First-principles data

When the aqueous cleavage of the Si-N bond of Si(NHSiH3)(NH2)2-NHSiH3 (a cluster model of silicon nitride) by F⁻ (3 further explicit waters, etchant at 1 mol/L, associative path) is calculated with LC-ωPBE-D3(BJ)/SMD//B3LYP-D4 (remark: this method missed its lab check; the change with temperature is unreliable; ωB97M-V's Si-N barriers are far below those from measured etch rates), the log10(k_Eyring/s⁻¹) per bond at 80 °C with 1 mol/L etchant is -1.9.